[r2SCAN meta-GGA] RbTi3N4 (P21/m): elongation of the equilibrium shape = 1, flatness of the equilibrium shape = 5.18, share of the equilibrium shape on its main form of face = 72 %, mean surface energy of the equilibrium shape = 0.35 J/m², formation energy of a 5 nm particle = -1.431 eV per atom, sphericity of the equilibrium shape = 0.58
[r2SCAN+rVV10] BeCd3Te4 (P-43m, No. 215): elongation of the equilibrium shape = 1, flatness of the equilibrium shape = 1, share of the equilibrium shape on its main form of face = 98 %, mean surface energy of the equilibrium shape = 0.39 J/m², formation energy of a 5 nm particle = -0.373 eV per atom, sphericity of the equilibrium shape = 0.91
[r2SCAN meta-GGA] Al3Zr2C4 (P63/mmc, No. 194): elongation of the equilibrium shape = 1, flatness of the equilibrium shape = 1.16, mean surface energy of the equilibrium shape = 2.07 J/m², formation energy of a 5 nm particle = -0.398 eV per atom
[r2SCAN+rVV10] Bi4As3Se (Pm, No. 6): elongation of the equilibrium shape = 1.04, flatness of the equilibrium shape = 1.13, share of the equilibrium shape on its main form of face = 23 %, mean surface energy of the equilibrium shape = 0.44 J/m², formation energy of a 5 nm particle = 0.029 eV per atom, sphericity of the equilibrium shape = 0.93
[r2SCAN meta-GGA] Pt4In (Cmmm): elongation of the equilibrium shape = 1.01, flatness of the equilibrium shape = 1, mean surface energy of the equilibrium shape = 1.58 J/m², formation energy of a 5 nm particle = -0.144 eV per atom, sphericity of the equilibrium shape = 0.92
[r2SCAN meta-GGA] PaCsO3 (C2/m, No. 12): elongation of the equilibrium shape = 1.13, flatness of the equilibrium shape = 1.58, share of the equilibrium shape on its main form of face = 47 %, mean surface energy of the equilibrium shape = 0.43 J/m², formation energy of a 5 nm particle = -3.165 eV per atom, sphericity of the equilibrium shape = 0.82
[r2SCAN+D4] Bi4AuTe3 (R-3m): elongation of the equilibrium shape = 1, flatness of the equilibrium shape = 3.19, share of the equilibrium shape on its main form of face = 56 %, mean surface energy of the equilibrium shape = 0.24 J/m², formation energy of a 5 nm particle = -0.072 eV per atom
[r2SCAN meta-GGA] TaW10Mo3As (P4mm): elongation of the equilibrium shape = 1, flatness of the equilibrium shape = 12.44, share of the equilibrium shape on its main form of face = 87 %, mean surface energy of the equilibrium shape = 0.61 J/m², sphericity of the equilibrium shape = 0.39
[r2SCAN meta-GGA] Pd2LaBa (P4/mmm, No. 123): elongation of the equilibrium shape = 1, flatness of the equilibrium shape = 1.12, share of the equilibrium shape on its main form of face = 27 %, mean surface energy of the equilibrium shape = 0.69 J/m², formation energy of a 5 nm particle = -0.553 eV per atom, sphericity of the equilibrium shape = 0.95
[r2SCAN+rVV10] In4MgTe4 (P-3m1, No. 164): elongation of the equilibrium shape = 1, flatness of the equilibrium shape = 1.19, share of the equilibrium shape on its main form of face = 38 %, mean surface energy of the equilibrium shape = 0.41 J/m², formation energy of a 5 nm particle = -0.383 eV per atom, sphericity of the equilibrium shape = 0.91
[r2SCAN meta-GGA] Ti4Cd2N3 (R-3m, No. 166): elongation of the equilibrium shape = 1, flatness of the equilibrium shape = 1.64, share of the equilibrium shape on its main form of face = 40 %, mean surface energy of the equilibrium shape = 1.18 J/m², formation energy of a 5 nm particle = -1.237 eV per atom, sphericity of the equilibrium shape = 0.82
[r2SCAN meta-GGA] Zr2Sc2N3 (C2/m, No. 12): elongation of the equilibrium shape = 1.14, flatness of the equilibrium shape = 1.01, share of the equilibrium shape on its main form of face = 66 %, mean surface energy of the equilibrium shape = 1.51 J/m², formation energy of a 5 nm particle = -1.585 eV per atom, sphericity of the equilibrium shape = 0.82
[r2SCAN+rVV10] luzonite AlGa3As4 (P-43m, No. 215): elongation of the equilibrium shape = 1, flatness of the equilibrium shape = 1, mean surface energy of the equilibrium shape = 0.90 J/m², formation energy of a 5 nm particle = -0.313 eV per atom, sphericity of the equilibrium shape = 0.92
[r2SCAN+rVV10] TlHg2Ca4KC16 (P3m1, No. 156): elongation of the equilibrium shape = 1, flatness of the equilibrium shape = 5.91, share of the equilibrium shape on its main form of face = 69 %, mean surface energy of the equilibrium shape = 0.59 J/m², formation energy of a 5 nm particle = -0.003 eV per atom, sphericity of the equilibrium shape = 0.58
[r2SCAN+rVV10] ZnBeSi2P4 (I-4, No. 82): elongation of the equilibrium shape = 1.09, flatness of the equilibrium shape = 1, share of the equilibrium shape on its main form of face = 45 %, mean surface energy of the equilibrium shape = 1.28 J/m², formation energy of a 5 nm particle = -0.236 eV per atom, sphericity of the equilibrium shape = 0.95
[r2SCAN+rVV10] YLuO3 (P63/mmc, No. 194): elongation of the equilibrium shape = 1.4, flatness of the equilibrium shape = 1, share of the equilibrium shape on its main form of face = 50 %, mean surface energy of the equilibrium shape = 1.44 J/m², formation energy of a 5 nm particle = -3.673 eV per atom, sphericity of the equilibrium shape = 0.93
[r2SCAN meta-GGA] Nb5Sr4O15 (C2/m, No. 12): elongation of the equilibrium shape = 1.03, flatness of the equilibrium shape = 1.05, share of the equilibrium shape on its main form of face = 35 %, mean surface energy of the equilibrium shape = 1.28 J/m², formation energy of a 5 nm particle = -2.986 eV per atom, sphericity of the equilibrium shape = 0.92
[r2SCAN+D4] Bi3S4 (R-3m, No. 166): elongation of the equilibrium shape = 1, flatness of the equilibrium shape = 2.24, share of the equilibrium shape on its main form of face = 45 %, mean surface energy of the equilibrium shape = 0.21 J/m², formation energy of a 5 nm particle = -0.266 eV per atom, sphericity of the equilibrium shape = 0.83
[r2SCAN+rVV10] Ga7Rb2Te (R-3m, No. 166): elongation of the equilibrium shape = 1, flatness of the equilibrium shape = 2.48, share of the equilibrium shape on its main form of face = 58 %, mean surface energy of the equilibrium shape = 0.33 J/m², formation energy of a 5 nm particle = -0.239 eV per atom, sphericity of the equilibrium shape = 0.77
[r2SCAN+rVV10] Ag17Cu3 (P1, No. 1): elongation of the equilibrium shape = 1.02, flatness of the equilibrium shape = 1, share of the equilibrium shape on its main form of face = 15 %, mean surface energy of the equilibrium shape = 1.28 J/m², formation energy of a 5 nm particle = 0.220 eV per atom, sphericity of the equilibrium shape = 0.94
[r2SCAN meta-GGA] cubic Zn3N2: elongation of the equilibrium shape = 1, flatness of the equilibrium shape = 1, share of the equilibrium shape on its main form of face = 93 %, mean surface energy of the equilibrium shape = 0.88 J/m², formation energy of a 5 nm particle = 0.057 eV per atom, sphericity of the equilibrium shape = 0.88
[r2SCAN meta-GGA] V3S (I-42m): elongation of the equilibrium shape = 1.07, flatness of the equilibrium shape = 1, share of the equilibrium shape on its main form of face = 37 %, mean surface energy of the equilibrium shape = 1.97 J/m², formation energy of a 5 nm particle = -0.422 eV per atom, sphericity of the equilibrium shape = 0.95
[r2SCAN meta-GGA] Mo12Mg7Rb2O32 (P3m1, No. 156): elongation of the equilibrium shape = 1, flatness of the equilibrium shape = 4.12, share of the equilibrium shape on its main form of face = 65 %, mean surface energy of the equilibrium shape = 0.73 J/m², formation energy of a 5 nm particle = -2.253 eV per atom, sphericity of the equilibrium shape = 0.68
[r2SCAN meta-GGA] Mo3VCuS8 (P21/c, No. 14): elongation of the equilibrium shape = 1.01, flatness of the equilibrium shape = 4.11, share of the equilibrium shape on its main form of face = 64 %, mean surface energy of the equilibrium shape = 0.63 J/m², formation energy of a 5 nm particle = -0.803 eV per atom, sphericity of the equilibrium shape = 0.67